Calculated properties

crystal & system & theory & remark & standard Gibbs energy change at 25 °C [kJ/mol] \\
\hline
aqueous conversion of [CeF4(OH)(H2O)2]⁻ (pentagonal bipyramidal, singlet) to [CeF4(OH)]⁻ (trigonal bipyramidal, singlet) & balanced by liquid water & ωB97M-V/SMD//B3LYP-D4 with no outer waters & not checked against measurements & -5.4 \\
aqueous conversion of [Hf(C2H3NO2)(OH)4]²⁻ (distorted octahedral, singlet, ligand bound by 1 O on N and 1 carbonyl O) to [Hf(C2H4NO2)(OH)5]²⁻ (pentagonal bipyramidal, singlet, ligand bound by 1 O on N and 1 carbonyl O, protonated at amide N) & balanced by liquid water; ligand, in any protonation state: acetohydroxamate & LC-ωPBE-D3(BJ)/SMD//B3LYP-D4 with no outer waters & not checked against measurements & 14.5 \\
aqueous conversion of [WO2(C3H2O4)2]²⁻ (octahedral, singlet, ligand bound by 4 carboxyl O) to [WO2(C3H2O4)(C3H3O4)(OH)]²⁻ (octahedral, singlet, ligand bound by 3 carboxyl O, protonated at carboxyl O) & balanced by liquid water; ligand, in any protonation state: malonate & ωB97M-V/SMD//B3LYP-D4 with 12 explicit outer waters and a learned potential's vibrations & not checked against measurements; unsure by about 10 kJ/mol & 15.0 \\
aqueous conversion of [Co(C6H4O7)(H2O)3]⁻ (octahedral, singlet, ligand bound by 1 alcohol O and 2 carboxyl O) to [Co(C6H5O7)(OH)(H2O)2]⁻ (octahedral, quintet, ligand bound by 1 alcohol O and 2 carboxyl O, protonated at carboxyl O) & balanced by liquid water; ligand, in any protonation state: citrate & PBE0-D3(BJ)/SMD//B3LYP-D4 with no outer waters & not checked against measurements & -7.4 \\
the aqueous conversion of [Ce(H2PO4)2(H2O)7]²⁺ (tricapped trigonal prismatic, singlet, ligand bound by 2 phosphoryl O, protonated at phosphoryl O ×4) to [Ce(H2PO4)2(H2O)6]²⁺ (square antiprismatic, singlet, ligand bound by 2 phosphoryl O, protonated at phosphoryl O ×4) & balanced by liquid water; ligand, in any protonation state: phosphate & ωB97M-V/SMD//B3LYP-D4 with no outer waters & not checked against measurements & -9.4 \\
the aqueous conversion of [Sc(H2PO4)2(H2O)4]⁺ (octahedral, singlet, ligand bound by 2 phosphoryl O, protonated at phosphoryl O ×4) to [Sc(H2PO4)2(H2O)4]⁺ (pentagonal bipyramidal, singlet, ligand bound by 3 phosphoryl O, protonated at phosphoryl O ×4) & ligand, in any protonation state: phosphate & r2SCAN-D4/SMD//B3LYP-D4 with no outer waters & not checked against measurements & 5.1 \\
aqueous conversion of [MoO(C5H7O2)(OH)2(H2O)] (octahedral, doublet, ligand bound by 2 carbonyl O) to [MoO(C5H7O2)(OH)2] (square pyramidal, doublet, ligand bound by 2 carbonyl O) & balanced by liquid water; ligand, in any protonation state: acetylacetonate & ωB97M-V/SMD//B3LYP-D4 with 12 explicit outer waters and a learned potential's vibrations & not checked against measurements; unsure by about 10 kJ/mol & 32.0 \\
aqueous conversion of [Zr(C7H4O3)(H2O)6]²⁺ (square antiprismatic, singlet, ligand bound by 1 carboxyl O and 1 phenolic O) to [Zr(C7H5O3)(OH)(H2O)4]²⁺ (pentagonal bipyramidal, singlet, ligand bound by 1 carboxyl O and 1 phenolic O, protonated at carboxyl O) & balanced by liquid water; ligand, in any protonation state: salicylate & LC-ωPBE-D3(BJ)/SMD//B3LYP-D4 with no outer waters & not checked against measurements & -7.4 \\
aqueous conversion of [Ba(H2PO4)(H2O)8]⁺ (capped square antiprismatic, singlet, ligand bound by 1 phosphoryl O, protonated at phosphoryl O ×2) to [Ba(H2PO4)(H2O)7]⁺ (dodecahedral, singlet, ligand bound by 1 phosphoryl OH, protonated at coordinated phosphoryl O and phosphoryl O) & balanced by liquid water; ligand, in any protonation state: phosphate & PBE0-D3(BJ)/SMD//B3LYP-D4 with no outer waters & not checked against measurements & -11.8 \\
aqueous conversion of [Zn(CH2N5)(OH)(H2O)3] (distorted trigonal bipyramidal, singlet, ligand bound by 1 ring N) to [Zn(CH2N5)(OH)(H2O)2] (tetrahedral, singlet, ligand bound by 1 ring N) & balanced by liquid water; ligand, in any protonation state: 5-aminotetrazolate & r2SCAN-D4/SMD//B3LYP-D4 with no outer waters & not checked against measurements & 0.3 \\
aqueous conversion of [Ru(C5H7O2)(OH)3(H2O)] (octahedral, triplet, ligand bound by 2 carbonyl O) to [Ru(C5H7O2)(OH)3(H2O)] (octahedral, singlet, ligand bound by 2 carbonyl O) & ligand, in any protonation state: acetylacetonate & LC-ωPBE-D3(BJ)/SMD//B3LYP-D4 with no outer waters & not checked against measurements & 36.0 \\
aqueous conversion of [Sc(C2H7O7P2)(H2O)6]²⁺ (square antiprismatic, singlet, ligand bound by 2 phosphoryl O, protonated at alcohol O and phosphoryl O ×3) to [Sc(C2H7O7P2)(H2O)5]²⁺ (capped trigonal prismatic, singlet, ligand bound by 2 phosphoryl O, protonated at alcohol O and phosphoryl O ×3) & balanced by liquid water; ligand, in any protonation state: 1-hydroxyethane-1,1-diphosphonate & r2SCAN-D4/SMD//B3LYP-D4 with no outer waters & not checked against measurements & -4.4 \\
aqueous conversion of [Zn(C6H15NO3)(H2O)2]²⁺ (distorted octahedral, singlet, ligand bound by 3 alcohol OH and 1 amine N, protonated at coordinated alcohol O ×3) to [Zn(C6H15NO3)(H2O)3]²⁺ (octahedral, singlet, ligand bound by 2 alcohol OH and 1 amine N, protonated at alcohol O and coordinated alcohol O ×2) & balanced by liquid water; ligand, in any protonation state: triethanolamine & ωB97M-V/SMD//B3LYP-D4 with no outer waters & not checked against measurements & 10.0 \\
aqueous conversion of [Fe(C3H3O4)(H2O)5]⁺ (octahedral, quintet, ligand bound by 1 carboxyl O, protonated at carboxyl O) to [Fe(C3H3O4)(H2O)3]⁺ (trigonal bipyramidal, quintet, ligand bound by 2 carboxyl O, protonated at carboxyl O) & balanced by liquid water; ligand, in any protonation state: malonate & PBE0-D3(BJ)/SMD//B3LYP-D4 with no outer waters & not checked against measurements & 5.6 \\
aqueous conversion of [Ru(NH3)4(H2O)2]⁴⁺ (octahedral, triplet) to [Ru(NH3)4(H2O)3]⁴⁺ (capped trigonal prismatic, singlet) & balanced by liquid water & LC-ωPBE-D3(BJ)/SMD//B3LYP-D4 with no outer waters & not checked against measurements & 38.9 \\
the aqueous conversion of [Hf(C6H4NO2)(OH)(H2O)5]²⁺ (dodecahedral, singlet, ligand bound by 1 carboxyl O and 1 ring N) to [Hf(C6H5NO2)(OH)2(H2O)3]²⁺ (octahedral, singlet, ligand bound by 1 carboxyl O, protonated at ring N) & balanced by liquid water; ligand, in any protonation state: picolinate & r2SCAN-D4/SMD//B3LYP-D4 with no outer waters & not checked against measurements & -2.7 \\
aqueous conversion of [La(SO4)(H2O)8]⁺ (capped square antiprismatic, singlet, ligand bound by 1 sulfuryl O) to [La(SO4)(H2O)7]⁺ (capped square antiprismatic, singlet, ligand bound by 2 sulfuryl O) & balanced by liquid water; ligand, in any protonation state: sulfate & ωB97M-V/SMD//B3LYP-D4 with no outer waters & not checked against measurements & -17.1 \\
the aqueous conversion of [MoO(C2H4NO2)(OH)2(H2O)] (distorted octahedral, doublet, ligand bound by 1 amine N and 1 carboxyl O) to [MoO(C2H5NO2)(OH)3] (trigonal bipyramidal, doublet, ligand bound by 1 carboxyl O, protonated at amine N) & balanced by liquid water; ligand, in any protonation state: glycinate & ωB97M-V/SMD//B3LYP-D4 with no outer waters & not checked against measurements & 0.6 \\
aqueous conversion of [Zr(C4H4O5)(H2O)5]²⁺ (distorted capped trigonal prismatic, singlet, ligand bound by 1 alcohol O and 1 carboxyl O, protonated at carboxyl O) to [Zr(C4H4O5)(H2O)6]²⁺ (dodecahedral, singlet, ligand bound by 1 alcohol O and 1 carboxyl O, protonated at carboxyl O) & balanced by liquid water; ligand, in any protonation state: L-malate & ωB97M-V/SMD//B3LYP-D4 with no outer waters & not checked against measurements & 7.1 \\
aqueous conversion of [Co(H3SiO4)2(H2O)4]⁺ (octahedral, singlet, ligand bound by 2 O, protonated at O ×6) to [Co(H3SiO4)2(H2O)4]⁺ (octahedral, quintet, ligand bound by 2 O, protonated at O ×6) & ligand, in any protonation state: silicate & r2SCAN-D4/SMD//B3LYP-D4 with no outer waters & not checked against measurements & -4.4 \\
aqueous conversion of [Zr(C4H3O6)(OH)2(H2O)2]⁻ (distorted pentagonal bipyramidal, singlet, ligand bound by 1 alcohol O, 1 alcohol OH and 1 carboxyl O, protonated at coordinated alcohol O) to [Zr(C4H4O6)(OH)3(H2O)2]⁻ (octahedral, singlet, ligand bound by 1 carboxyl O, protonated at alcohol O ×2) & balanced by liquid water; ligand, in any protonation state: L-tartrate & ωB97M-V/SMD//B3LYP-D4 with no outer waters & not checked against measurements & 2.1 \\
aqueous conversion of [Sn(NH2OH)(H2O)4]²⁺ (roughly square pyramidal, singlet, ligand bound by 1 O on N, protonated at amine N) to [Sn(NH2OH)(H2O)3]²⁺ (seesaw, singlet, ligand bound by 1 O on N, protonated at amine N) & balanced by liquid water; ligand, in any protonation state: hydroxylamine & PBE0-D3(BJ)/SMD//B3LYP-D4 with no outer waters & not checked against measurements & -0.9 \\
aqueous conversion of [VO(C3H3O4)(C3H4O4)(OH)]⁺ (distorted octahedral, singlet, ligand bound by 4 carboxyl O, protonated at carboxyl O ×3) to [VO(C3H3O4)(C3H4O4)(OH)(H2O)2]⁺ (octahedral, singlet, ligand bound by 2 carboxyl O, protonated at carboxyl O ×3) & balanced by liquid water; ligand, in any protonation state: malonate & LC-ωPBE-D3(BJ)/SMD//B3LYP-D4 with no outer waters & not checked against measurements & 16.1 \\
aqueous conversion of [Ta(C6H4O2)2(OH)2]⁻ (distorted octahedral, singlet, ligand bound by 4 phenolic O) to [Ta(C6H4O2)(C6H5O2)(OH)3]⁻ (octahedral, singlet, ligand bound by 3 phenolic O, protonated at phenolic O) & balanced by liquid water; ligand, in any protonation state: catecholate & LC-ωPBE-D3(BJ)/SMD//B3LYP-D4 with no outer waters & not checked against measurements & 26.6 \\